DFT results

tetragonal GeSb$_2$S$_4$ (I$\bar{4}$m2)
functional: r2SCAN meta-GGA
enthalpy of formation: -0.15 eV/atom

YNi3 (Pm-3m)
functional: r2SCAN+rVV10
enthalpy of formation: -0.17 eV/atom

tetragonal TaO$_2$H (P4/mmm)
functional: DFT-LDA
remark: doubtful: it includes the strain energy of another functional's geometry
enthalpy of formation: -2.05 eV/atom

Hf4SSe7 (Cm)
functional: DFT (PBE)
remark: doubtful: it includes the strain energy of another functional's geometry
enthalpy of formation: -1.35 eV/atom